We ran DFT-LDA on Ti2HfGa5 (space group I4mm) and found that its formation energy is -0.41 eV/atom.
We ran GGA-PBEsol on CMo2Si2Y (space group P4/mmm, No. 123) and found that its formation energy is -0.51 eV/atom.
We ran BLYP on B2LuRhRu2 (space group Cmmm, No. 65) and found that its formation energy is -0.51 eV/atom.
When CuSr2 (space group I4/mmm, No. 139) is calculated with HSE, the formation energy is 0.03 eV/atom.
We ran SevenNet-0 (machine-learned potential) on Cu3Mo (space group P6_3/mmc, No. 194) and found that its formation energy is 0.19 eV/atom.
We ran MACE-MPA-0 (machine-learned potential) on CaLaPtRh (space group Amm2, No. 38) and found that its formation energy is -0.82 eV/atom.
We ran r²SCAN on Ba2AuAl7 (space group P-4m2) and found that its formation energy is -0.36 eV/atom.
When Ge4Sn3C (space group Pm) is calculated with MS-B86bl (remark: doubtful: it includes the strain energy of another functional's geometry), the formation energy is 0.35 eV/atom.